DFT results

With DFT (LDA), we obtain for monoclinic Hf1 Ni1 Si3 (space group P2/m) an electronic density of states near the Fermi level (within about 0.2 eV) of 0.184 states/eV per atom.

With SOGGA, we obtain for tetragonal Pd5 Ti3 (space group P4/mmm) an electronic density of states near the Fermi level (within about 0.2 eV) of 0.656 states/eV per atom.

Calculations on hexagonal Fe1 Hf1 Sb1 (space group P63mc) with DFT (LDA) yield an electronic density of states near the Fermi level (within about 0.2 eV) of 0.809 states/eV per atom, a near-EF spin polarization of -55.85 %, a largest atomic spin magnetic moment of 0.843 μ_B, a MAE per atom (> 0 for easy axis) of -0.022 meV per atom, a Ku of -0.203 MJ/m³ and an atomic orbital magnetic moment (most magnetic element) of 0.059 μ_B.

With BEEF-vdW, we obtain for rhombohedral Cr1 F6 Pb1 (space group R-3m) an electronic density of states near the Fermi level (within about 0.2 eV) of 0.802 states/eV per atom, a near-EF spin polarization of 100 % and a largest atomic spin magnetic moment of 1.967 μ_B.

With DFT-r2SCAN, we obtain for monoclinic Co1 Hf2 Si2 (space group C2/m) (biaxial ε∥ = +3%, (001) plane) an electronic density of states near the Fermi level (within about 0.2 eV) of 0.635 states/eV per atom and a mean in-plane stress σ∥ (positive = tensile) of 9.963 GPa.

With HISS, we obtain for tetragonal Bi1 Ni4 Sb1 Sn2 (space group I4/mmm) (remark: doubtful: the k-mesh, or the interpolation on it, may be too coarse) an electronic density of states near the Fermi level (within about 0.2 eV) of 0.448 states/eV per atom.

With MVS, we obtain for TiTlBr6 (space group R-3) (on the lattice of TiInBr6) an electronic density of states near the Fermi level (within about 0.2 eV) of 0.353 states/eV per atom.

Calculations on tetragonal Fe1 Ir1 Ti2 (space group P4/mmm) with DFT (LDA) yield an electronic density of states near the Fermi level (within about 0.2 eV) of 0.835 states/eV per atom, an avg. Fermi velocity vF of 3.059 10⁵ m/s, a near-EF spin polarization of 32.54 % and a largest atomic spin magnetic moment of 0.715 μ_B.